First-principles data

When platinum replacing zirconium in m-ZrO₂ (charge -3, spin 1/2, about C1 symmetry, nucleus: O with 4 Zr at 2.10 to 2.30 Å, 4.63 Å from the atom with the most spin) is calculated with r2SCAN on HSE06 geometries (remark: this charge is never the stable one; in a test radical the isotropic part was over 25% off the all-electron value), the ¹⁷O isotropic hyperfine coupling constant is -5.30 MHz and the ¹⁷O dipolar hyperfine coupling T (A∥ = a_iso + 2T) is -1.33 MHz. When the complex formed by a copper interstitial defect and calcium replacing hafnium in monoclinic HfO₂ [P2₁/c, monoclinic] (charge 0, spin 1/2, about C1 symmetry, nucleus: O with 1 Cu at 1.93 Å and 3 Hf at 2.14 to 2.21 Å, 1.93 Å from the atom with the most spin) is calculated with DFT-HSE06, the ¹⁷O isotropic hyperfine coupling constant is -32.5 MHz, the ¹⁷O dipolar hyperfine coupling T (A∥ = a_iso + 2T) is -15.6 MHz, the ¹⁷O CQ is -2.92 MHz, the EFG asymmetry parameter η is 0.56, the N↑ − N↓ in the atom's Voronoi cell is 0.084 electrons and the s-orbital spin population in the atom's PAW sphere is 0.004 electrons. When F on O's site next to Ge on Al's site in α-Al2O3 [R-3c] (charge -1, spin 1/2, about C1 symmetry, nucleus: O with 4 Al at 1.88 to 1.96 Å, 2.91 Å from the atom with the most spin) is calculated with DD-PBE0 on HSE06 geometries (remark: this charge is never the stable one), the ¹⁷O isotropic hyperfine coupling constant is -54.6 MHz, the ¹⁷O dipolar hyperfine coupling T (A∥ = a_iso + 2T) is -5.41 MHz, the ¹⁷O CQ is 2.67 MHz and the N↑ − N↓ in the atom's Voronoi cell is 0.054 electrons.